Zr3IrCu2Zn3 (P-62m)
functional: GGA-PBEsol
bulk modulus: 143 GPa